According to LDA, Ge1 O4 Si1 in P2₁/c (remark: doubtful: it includes the strain energy of another functional's geometry) has a ΔE vs. Pmn21 order of -10.30 meV/atom.